Simulation summary

Task: estimate the transition-state theory on HSE06-D3(BJ)//r2SCAN+rVV10 result for the reaction GeH3C4H9(g) → GeH2C4H9* + H* (dissociative adsorption; GeH2C4H9 goes to the Ge adatom and H to the Ge rest atom) at an adatom and the nearest rest atom (bare Ge and bare Ge) on adatom-reconstructed clean Ge(111)-2×2 (surface cell area 1.66 nm²) (remark: r2SCAN+rVV10 missed its lab check on barriers).
Answer: log10 k_ads→TS (k in s⁻¹) at 300 °C 3.7, log10 k_ads→TS (k in s⁻¹) at 400 °C 5.0 and log10 k_ads→TS (k in s⁻¹) at 500 °C 5.9

Task: estimate the transition-state theory on RPBE//r2SCAN+rVV10 result for the reaction O-SiHCl2* + H2O → O-SiCl2(OH)* + H2 (co-reactant's ligand exchange; following O-H* + SiHCl3 → O-SiHCl2* + HCl; the grafted Si is bonded to one O of the surface) on α-cristobalite SiO2(101) surface with 4.9 single silanol groups/nm² (1.63 nm² surface cell) (remark: r2SCAN+rVV10 missed its lab check on barriers).
Answer: log10 surface reaction rate constant (s⁻¹, from the adsorbed state, 300 °C) -2.3 and log10 surface reaction rate constant (s⁻¹, from the adsorbed state, 400 °C) -0.4

Task: estimate the transition-state theory on rev-vdW-DF2//r2SCAN+rVV10 result for the reaction Si-H* + Zr(NMe2)4 → Si-NMe2* + ZrH(NMe2)3 (ligand's swap with surface hydrogen) on Si(100)-(2×1), with one H on each dimer atom (1.18 nm² cell) (remark: not checked against measurements; the products lie above the transition state).
Answer: log10 surface reaction rate constant (s⁻¹, from the adsorbed state, 100 °C) 3.6, log10 surface reaction rate constant (s⁻¹, from the adsorbed state, 200 °C) 5.4, log10 surface reaction rate constant (s⁻¹, from the adsorbed state, 300 °C) 6.6 and log10 surface reaction rate constant (s⁻¹, from the adsorbed state, 400 °C) 7.5

Q: What does transition-state theory on HSE06-D3(BJ)//r2SCAN+rVV10 with a CCSD(T) cluster correction give for the reaction N-SiH2(NEt2)* + NH2 → N-SiH(NH2)(NEt2)* + H (ligand's substitution by a radical; following N-H* + SiH2(NEt2)2 → N-SiH2(NEt2)* + HNEt2; the grafted Si is bonded to one NH of the surface) on β-Si3N4(0001) with 6.0 surface NH2 and 6.0 surface NH species per square nanometre (surface cell area 1.50 nm²) (remark: not checked against measurements; a barrierless path may exist; a higher saddle may lie on the way; a lower path may exist; an electron probably moves on adsorption; the surface has already gained unpaired spins)?
A: The log10 k_ads→TS (k in s⁻¹) at 100 °C is 5.8, the log10 k_ads→TS (k in s⁻¹) at 200 °C is 7.4, the log10 k_ads→TS (k in s⁻¹) at 300 °C is 8.4 and the log10 k_ads→TS (k in s⁻¹) at 400 °C is 9.2.

Q: What does transition-state theory on r2SCAN+rVV10 give for the etch step (*Si)2(*SiF)GeF + HF(g) → (*Si)2GeF2 + *SiHF (HF breaking the Ge-Si dimer bond) on (100)-(2×1) Si0.5Ge0.5 with one F on each dimer atom (1.22 nm² cell, Ge site starting with one 1.74 Å bond to F and 2.40, 2.41 and 2.46 Å bonds to Si) (remark: this method missed its lab check on barriers; one random arrangement of the alloy)?
A: The log10 k_ads→TS (s⁻¹) at 25 °C, adsorbed state as reactant is -14.5, the log10 k_ads→TS (s⁻¹) at 250 °C, adsorbed state as reactant is -2.8 and the log10 k_ads→TS (s⁻¹) at 600 °C, adsorbed state as reactant is 3.5.

Task: estimate the transition-state theory on HSE06-D3(BJ)//r2SCAN+rVV10 result for the reaction O-H* + AlMe3 → O-AlMe2* + CH4 (first ligand exchange) on hydroxylated monoclinic HfO2 (-111) with terminal OH, bridging OH and H2O densities of 2.3, 2.3 and 2.3 nm⁻² respectively (surface cell area 1.31 nm²) (remark: r2SCAN+rVV10 missed its lab check on barriers; other bonds change too).
Answer: log10 k_ads→TS (k in s⁻¹) at 100 °C 7.5, log10 k_ads→TS (k in s⁻¹) at 200 °C 8.8, log10 k_ads→TS (k in s⁻¹) at 300 °C 9.6 and log10 k_ads→TS (k in s⁻¹) at 400 °C 10.2